Computed values

Compound	Symmetry	System	Functional	Remark	Result
O vacancy with added H and OH near the interface of SiO2 on the polar faces of 4H-SiC	-	0.9 Å into a-SiO$_2$ from interface 1, SiO$_2$/4H-SiC(0001) (Si face)	HISS	one site in one model; a lower structure may be missing; not checked against measurements	binding energy (positive if bound) relative to a free H atom and a free OH radical (charge +2 before and after) 9.11 eV; binding energy (positive if bound) relative to a free H atom and a free OH radical (charge +1 before and after) 9.12 eV; binding energy (positive if bound) relative to a free H atom and a free OH radical (charge 0 before and after) 6.58 eV; binding energy (positive if bound) relative to a free H atom and a free OH radical (Fermi level at the VBM of 4H-SiC) 9.11 eV; binding energy (positive if bound) relative to a free H atom and a free OH radical (Fermi level at mid-gap of 4H-SiC) 7.34 eV; binding energy (positive if bound) relative to a free H atom and a free OH radical (Fermi level at the CBM of 4H-SiC) 6.58 eV
amorphous Ga2O3	-	Ga atom (neighbours O at 1.81, 1.85, 1.91 and 1.92 Å; nearest metal Ga at 2.91 Å; 3.85 Å from the defect) at an O vacancy (charge +2; the missing O was bonded to 3 Ga; nearest metals Ga at 1.9 Å, Ga at 2.4 Å, Ga at 2.7 Å, Ga at 3.0 Å and Ga at 3.2 Å)	DFT (r2SCAN)	not checked against measurements; a learned potential made the glass; without the cell's charged background, about 0.2 eV higher per unit of positive charge; with the core hole its sign may differ	Ga 1s BE shift (initial state only) vs. mean Ga BE of the defect-free film 0.18 eV; ΔE$_B$(Ga 1s, initial state) with respect to the same site in the defect-free cell 0.71 eV
a single S adatom on Nb(110)	-	-	transition-state theory on RPBE with r2SCAN+rVV10's prefactor	the same calculation in r2SCAN+rVV10 missed its lab check on barriers	Γ$_{hop}$ per path in the easiest direction at 25 °C 800 s⁻¹; Γ$_{hop}$ per path in the easiest direction at 100 °C 67000 s⁻¹; Γ$_{hop}$ per path in the easiest direction at 250 °C 1.1e+07 s⁻¹; Γ$_{hop}$ per path in the easiest direction at 400 °C 1.7e+08 s⁻¹
a 5-layer stack of WSe2 in AbA BcB CaC AcA CaC stacking	-	sites lettered from the bottom, anions in capitals	optB86b-vdW	not checked against measurements; sensitive to the choice of valence shells	binding energy per interface between layers 25.13 meV Å⁻²
V_O near the HfO$_2$/Si(001) interface	-	1.0 Å into the amorphous HfO2 from interface 2, the lower (001) face of Si against HfO2, total charge 0, reaction: the O vacancy + H2 → 2 H on its cations	hybrid DFT (HSE06)	one path at one site in one model; the H2 is bound to the site; may include a change elsewhere in the stack; not checked against measurements	ΔE‡ (forward) 0.08 eV; activation energy for the reverse reaction, E$_a$,r 1.35 eV; reaction energy, ΔE -1.27 eV
Ru$_2$Al$_3$	I4/mmm	vacancy-assisted Zn migration, at an Al lattice site with a paired Al vacancy, rich limits bounded by the pure elements or by spontaneously forming vacancies, no competing compounds included	RPBE on r2SCAN geometries	the same calculation in r2SCAN missed its lab check; an upper bound; diffusion in real samples may be far faster	activation energy of diffusion with equilibrium vacancies, Ru-rich 2.56 eV; activation energy of diffusion with equilibrium vacancies, Al-rich 3.68 eV
rutile TiO$_2$	P4$_2$/mnm	Ti-site Co, charge +2, spin 3/2, about Cs symmetry, nucleus: O with 3 Ti at 1.93 to 2.01 Å, 2.78 Å from the atom with the most spin	DD-PBE0 on HSE06 geometries	a lower, rearranged state exists	¹⁷O isotropic hyperfine coupling constant -2.73 MHz; ¹⁷O anisotropic HFCC A$_{aniso}$ (A∥ = A$_{iso}$ + 2A_aniso) 1.40 MHz; ¹⁷O quadrupole coupling constant 1.65 MHz; atomic spin population (Voronoi partitioning) 0.045 electrons
adsorbed CH$_3$O on Ru(10$\bar{1}$5) (cyclopentadienyl precoverage 1.8 nm⁻²)	-	simulation cell of 1.69 nm² in the surface plane	RPBE//rev-vdW-DF2	the same calculation in rev-vdW-DF2 missed its lab check on clean surfaces; the clean surface's cell may differ in width	shift in adsorption energy vs. the clean surface (positive if weaker) 0.15 eV
near-interface V_O, a-Al$_2$O$_3$ on bixbyite In$_2$O$_3$(001)	-	a-Al$_2$O$_3$ side, 4.0 Å from interface 1, site with 3 Al nearest neighbors	TASK	one site in one model; one charge is only metastable; includes a wider rearrangement of the stack; not converged with the cell's size; a lower structure may be missing; the same calculation in HSE06 missed its lab check	E$_V$-referenced ε(+2/+1) of bixbyite In$_2$O$_3$ 3.56 eV; E$_V$-referenced ε(+2/0) of bixbyite In$_2$O$_3$ 3.11 eV
non-crystalline In-Ga oxide of metal composition In:Ga = 1:2	-	In atom (bonded to 5 O at 2.06 to 2.19 Å), non-defective cell, melt-quench realization 5	DFT (r2SCAN)	such values missed their lab check, which had only other elements; a learned potential made the glass	¹¹⁵In quadrupolar coupling constant C_Q -170 MHz; electric field gradient asymmetry parameter 0.73
non-crystalline Ga-Zn oxide of metal composition Ga:Zn = 1:5	-	O atom (bonded to 1 Ga and 3 Zn; 3.01 Å from the defect) at an O vacancy (charge +2; the missing O was bonded to 1 Ga and 2 Zn; nearest metals Zn at 2.2 Å, Zn at 2.3 Å, Ga at 2.7 Å, Ga at 3.1 Å and Zn at 3.3 Å)	DFT (r2SCAN)	not checked against measurements; a learned potential made the glass; includes a lasting rearrangement of the glass; without the cell's charged background, about 0.2 eV higher per unit of positive charge; with the core hole its sign may differ	O 1s BE shift (initial state only) vs. mean O BE of the defect-free film 0.17 eV; ΔE$_B$(O 1s, initial state) with respect to the same site in the defect-free cell -0.10 eV
MgAl$_2$O$_4$ spinel	-	Mg-site Ce	r2SCAN with HSE06 band edges	such peaks were too low in GaN; not checked against measurements	emission peak energy for radiative electron capture in charge state +2 3.23 eV
α-quartz SiO2(10-10) with 7.6 vicinal silanols per nm²	-	ordered monolayer of the silanetriol C10H7F17O3Si (O-H* + R-Si(OH)3 → O-Si(OH)2R* + H2O, R = 1H,1H,2H,2H-perfluorodecyl), molecules packed at 2.55 per nm², 2 to a cell	r2SCAN+rVV10 on rev-vdW-DF2 geometries	not checked against measurements; the silanes aren't cross-linked	grafting energy per molecule from the vapour onto the ungrafted surface (favourable when negative) -1.29 eV
fluorinated ($\bar{1}$11) facet of m-HfO$_2$ carrying 18.3 F per square nanometre	-	ligand transfer F* + SnCl4 → Cl* + SnFCl3, which hands Cl to a top Hf atom (originally bonded to 5 F and 3 O), lateral cell area of 1.31 nm²	RPBE//r2SCAN+rVV10	not checked against measurements; the starting site has a lower form; the surface is metastable, as it has a lower form	most strongly bound state energy found, relative to the isolated reactants 1.14 eV; reaction energy from the strongest-bound state located to the separated products -0.28 eV
Rh	Fm$\bar{3}$m	free-standing (111) slab, 3.95 nm thick,, 18 atomic layers thick, [10$\bar{1}$] transport direction, T = 300 K	PBEsol + non-self-consistent spin-orbit coupling on rescaled r2SCAN geometries	not checked against measurements; functionals differ widely on its moments	ballistic electrical conductance per unit width with a rigid -0.2 eV shift of the Fermi level 96.6 G₀/nm; ballistic electrical conductance per unit width with a rigid -0.1 eV shift of the Fermi level 93.9 G₀/nm; ballistic electrical conductance per unit width with a rigid +0.1 eV shift of the Fermi level 93.6 G₀/nm; ballistic electrical conductance per unit width with a rigid +0.2 eV shift of the Fermi level 94.4 G₀/nm
4H-SiC:In (P63mc, 0.781% of C sites, [In] = 3.8×10²⁰ cm⁻³)	-	neutral dopant in a periodic supercell, hexagonal site with 4 Si neighbors, undoped r2SCAN lattice parameters, 3m site symmetry, without SOC	TASK on r2SCAN geometries	not checked against measurements; another form is close in energy, and other methods may prefer it	doped-to-pristine valence band velocity ratio with band folding removed, at the level reached by one hole per dopant 0.97; surviving spectral weight of the unfolded band (VB, at the energy for 1 hole/dopant) 84 %; In share of the valence band at the Fermi level for one hole per dopant 0.2 %; undoped valence-band weight on the to-be-substituted atom at E$_F$ for a hole density equal to the dopant density 0.6 %